the electron-induced ion-pair dissociation of gaseous Se(CF3)2 into CF3⁺ and Se(CF3)⁻ was studied in CCSD(T)//ωB97X-D3(BJ) (remark: not checked against measurements), where its minimum energy thermochemically required for the reaction at 0 K equals 8.77 eV.

Within r²SCAN, a Ga atom (bonded to 4 O; 3.79 Å from the defect) at an O vacancy with one H 2.5 Å away (charge -1; as H on metal; the missing O was bonded to 2 In and 1 Ga; the metals nearest to the vacant site are In at 1.4 Å, Ga at 1.6 Å, In at 2.2 Å, In at 3.2 Å and In at 3.5 Å) in amorphous mixed oxide of indium, gallium and zinc in the atomic proportions 10:1:1 (remark: such values missed their lab check; a learned potential made the glass; metals trap two of the electrons, and in HSE06 such forms are almost never as stable as charge +1) is found to have a ⁷¹Ga quadrupole coupling constant (C_Q) of 20.0 MHz and a quadrupolar asymmetry of 0.66.

Within r²SCAN on HSE06 geometries, the Y_Hf–F_O center in HfZrO4 (No. 7) (polar orthorhombic phase, Hf and Zr in alternate (001) planes, charge -1, spin 1/2, on the O site with 1 Hf and 2 Zr at a mean 2.11 Å, about C1 symmetry, nucleus: O with 2 Zr at 2.03 to 2.22 Å, 1 Hf at 2.11 Å and 1 Y at 3.00 Å, 2.22 Å from the atom with the most spin) (remark: this charge is never the stable one; in a test radical the isotropic part was over 25% off the all-electron value) is found to have a ¹⁷O isotropic hyperfine coupling constant of -8.58 MHz and a uniaxial hyperfine constant b of the oxygen-17 nucleus (A∥ = a + 2b) of -4.12 MHz.

Within r²SCAN, a Ga atom (bonded to 4 O; 3.11 Å from the defect) at an O vacancy (charge +2; the missing O was bonded to 1 Ga and 3 Zn; nearest metals Zn at 2.2 Å, Ga at 2.3 Å, Zn at 2.5 Å, Zn at 2.6 Å and Ga at 3.1 Å) in amorphous mixed oxide of indium, gallium and zinc in the atomic proportions 1:3:6 (remark: such values missed their lab check; a learned potential made the glass; includes a lasting rearrangement of the glass) is found to have a ⁷¹Ga quadrupole coupling constant (C_Q) of -18.0 MHz and a quadrupolar asymmetry of 0.57.

Fe_Sn in rutile SnO2 (No. 136) (net spin 3 μB at charge +1 and 4 μB at charge 0) was studied in HISS (remark: a lower electronic state was found; such values missed their lab check), where its 0 K emission peak width (FWHM) for capture of a CBM electron by the +1 charge state equals 0.59 eV.

Within rev-vdW-DF2, CH2NCCH adsorbed on Al/Cu-terminated η2-CuAl(001) (axes b < c < a) is found to have a change in zero-point vibrational energy (ZPVE) upon adsorption of 0.08 eV, a q_Bader(ads) of -1.59 e, a Δφ on adsorption at 1.23 nm² per adsorbate of -0.09 eV and a highest harmonic wavenumber of the adsorbate of 3127 cm⁻¹.

a shorted capacitor of polar (Pca21) ZrO2 (001) between Mo(110) electrodes (8 cation planes thick, bcc Mo strained to fit the film, abrupt single-domain model, polarization counted from cubic fluorite, with 1/2 O added and 1/2 H added for each outermost cation at its top interface, polarized toward the top interface) was studied in TASK on r²SCAN+rVV10 geometries (remark: not checked against measurements), where its out-of-plane E-field in the film (negative if depolarizing) equals -0.5 MV/cm.

c-Ge (Fd-3m) containing 1.4×10²¹ Mg atoms per cm³ on lattice sites (3.12 at.%) (periodic array of neutral dopants, at the undoped r2SCAN lattice, no spin-orbit coupling, conduction band edge taken at L) was studied in TASK on r²SCAN geometries (remark: not checked against measurements), where its hole–dopant scattering potential (rms matrix element × cell volume) for states 0.78 Å⁻¹ apart and 0.40 eV from the band edge equals 190 eV Å³.

Within LAK ΔSCF on r²SCAN geometries, the O atom (of those within 4 Å) whose 1s level changes most at an O vacancy (charge +2) in a-InGaO (In:Ga = 3:1) (remark: not checked against measurements; a learned potential made the glass; without the cell's charged background, about 0.2 eV higher per unit of positive charge; some sites aren't minima in HSE06; some sites include a lasting rearrangement of the glass) is found to have an O 1s core-level binding energy shift relative to the O average in the defect-free film, averaged over the 6 sites bonded to 3 In and 1 Ga of 0.46 eV and a mean O 1s core-level binding-energy shift over the 8 sites bonded to 4 In (relative to the O mean in the defect-free film) of 0.43 eV.

Within RPBE//rev-vdW-DF2, Pt(CH2CCH2) on Pt(111) (remark: the same calculation in rev-vdW-DF2 missed its lab check) is found to have a formation energy referenced to solid Pt and gas-phase CH4 and H2 of 4.19 eV.

Within HISS, interstitial Si near the interface of Si4O5N2 on Si(001) (1.2 Å into the Si from interface 1, bonded to 1 N + 1 O + 1 Si at charge +2, bonded to 1 N + 3 Si at charge 0) (remark: one site in one model; a metastable level in HSE06; the same calculation in HSE06 missed its lab check) is found to have a Fermi energy relative to the Si VBM at which charge states +2 and +1 are equally stable of 0.72 eV and a Fermi energy relative to the Si VBM at which charge states +1 and 0 are equally stable of 0.49 eV.

An O atom (bonded to 1 Ga and 3 Zn; 3.65 Å from the defect) at interstitial H (charge -1; as H on metal; nearest metals Zn at 1.7 Å, Zn at 1.7 Å, In at 3.2 Å, In at 3.2 Å and Zn at 3.5 Å) in amorphous mixed oxide of indium, gallium and zinc in the atomic proportions 2:1:2 was studied in r²SCAN (remark: not checked against measurements; a learned potential made the glass; usually not the lowest form at this charge; without the cell's charged background, about 0.2 eV higher per unit of positive charge; with the core hole its sign may differ), where its initial-state O 1s core-level shift (CLS) from the mean O binding energy in the defect-free film equals -0.14 eV and its O 1s binding energy shift in the initial-state approximation, relative to the same atom without the defect equals 0.22 eV.

Within r²SCAN with HSE06 band edges, Ca_B in zinc blende BP (No. 216) (with the pure elements as reservoirs) (remark: not converged with the cell's size; not checked against measurements) is found to have an energy of defect formation with the Fermi level at the gap centre of 5.70 eV and a ground-state defect charge for EF − EV = Eg/2 of 0.00 e.

A Zn atom (with a share of the trapped electrons; neighbours O at 1.95, 2.01 and 2.07 Å; nearest metal Zn at 2.53 Å; 1.65 Å from the defect) at an O vacancy (charge 0; the missing O was bonded to 1 In and 3 Zn; nearest metals Zn at 1.5 Å, Zn at 1.7 Å, Zn at 1.8 Å, In at 2.8 Å and In at 2.9 Å) in amorphous In-Zn oxide (In:Zn = 1:2) was studied in HSE06 ΔSCF on r²SCAN geometries (remark: not checked against measurements; a learned potential made the glass), where its Zn 2p XPS binding energy shift vs. the mean over Zn atoms in the defect-free film equals 0.09 eV.

Within ωB97M-V/SMD//B3LYP-D4 with 12 explicit outer waters, [Cu(C10H13N2O8)(H2O)]²⁻ in aqueous solution (tetrahedral, singlet, ligand bound by 1 amine N and 2 carboxyl O, protonated at amine N; ligand, in any protonation state: ethylenediaminetetraacetate) is found to have an intrinsic atomic orbital charge summed over the explicit outer waters of -0.64 e.

The V_Ga–In_Ga center in GaN (charge 0, spin 3/2, about Cs symmetry) was studied in DD-PBE0 on HSE06 geometries, where its total spin-up minus spin-down population of the Ga atoms equals -0.03 electrons, its total spin-up minus spin-down population of the In atoms equals 0.00 electrons and its total spin-up minus spin-down population of the N atoms equals 3.03 electrons.

Within r²SCAN+rVV10, the reaction O-InMe2* + MeOH → O-InMe(OMe)* + CH4 (co-reactant's ligand exchange; following O-H* + InMe3 → O-InMe2* + CH4; the grafted In is bonded to one O and one OH of the surface) on α-cristobalite SiO2(101) with 4.9 single silanols per nm² (1.63 nm² cell) is found to have a TS bond length of the new In-O bond of 2.29 Å, a TS bond length of the new H-O bond of 1.63 Å, a TS bond length of the new H-C bond of 1.34 Å, an interatomic O-H distance at the TS for the shorter of two bonds that break of 1.00 Å, an interatomic O-H distance at the TS for the longer of two bonds that break of 1.32 Å and a saddle-point distance R(In···C) of the bond broken in the reaction of 2.36 Å.

Within GGA-PBEsol, randomly placed V atoms on Al sites in NiAl (Pm-3m) (11.8 per 100 lattice sites, or 24% of the Al sites, begun with parallel moments) is found to have a crystal density of 6.44 g/cm³ and a ΔV/V0 vs. the defect-free crystal with equal site count (uncertainty ≥ 0.5 percentage points) of 0.9 %.

Within PBEsol ΔSCF on r²SCAN geometries, the Si_Al–Ca_La center in rhombohedral LaAlO3 (No. 167) (charge 0, atom: Si with 6 O at 1.79 to 1.83 Å, part of the defect) (remark: such values missed their lab check; the frozen core may make Si's shifts 10 to 20% too large) is found to have a Si 2p binding energy minus that of silicon substituting for aluminum in charge state +1 of -0.12 eV.

An ordered monolayer of the thiol C6H6S (R-SH → RS* + ½ H2, R = phenyl) on bare Ir(111) surface (4.49 molecules per nm², 2 per cell) was studied in rev-vdW-DF2 (remark: not checked against measurements; a thicker slab probably binds a little more strongly), where its energy of reaction per attached molecule starting from the unfunctionalised substrate and the gas (negative if downhill) equals -1.73 eV and its SAM formation energy per area vs the unfunctionalized surface and gas-phase precursor (favorable when negative) equals -7.8 eV/nm².

Within GGA-PBEsol, cation-codoped polar orthorhombic ZrO2 containing Si (3.12% of cation sites) and Ce (3.12% of cation sites) (stress-free, one quasi-random Zr30SiCeO64 cell, single domain, axis 1 the long one and 3 along the polarization as counted from fluorite) (remark: not checked against measurements) is found to have a stress-form piezoelectric constant (e33) of -1.72 C/m², a stress-form piezoelectric constant (e31) of -1.72 C/m², a stress-form piezoelectric constant (e32) of -1.85 C/m², a stress-form piezoelectric constant (e15) of -0.29 C/m² and a stress-form piezoelectric constant (e24) of 0.95 C/m².

Within B3LYP-D4/C-PCM, the third transition state in the aqueous cleavage of the Si-N bond of Si(NH2)(OH)2-NHSiH3 (a cluster model of silicon nitride) by F⁻ with NH4⁺ (3 further explicit waters, etchant at 1 mol/L, its parts already together, associative path; at this point: Si-N breaks and H transfer) is found to have a distance between the central Si and the leaving N of 2.764 Å and an imaginary frequency (absolute value) of 79 cm⁻¹.

An O atom (bonded to 2 Ga and 1 Zn at 1.85 to 1.99 Å) in a-GaZnO (Ga:Zn = 5:1) (defect-free, quenched sample 6) was studied in HSE06 on r²SCAN geometries (remark: such values missed their lab check; a learned potential made the glass), where its ¹⁷O quadrupolar coupling constant C_Q equals 5.16 MHz.

Within RPBE, W5Si3 (I4/mcm) (W5Si3-type structure, in tension along [110], other stresses relaxed) (remark: the same calculation in r2SCAN missed its lab check; in r2SCAN an instability sets in before the peak) is found to have an ideal tensile strength (first maximum of the true stress) of 24.7 GPa.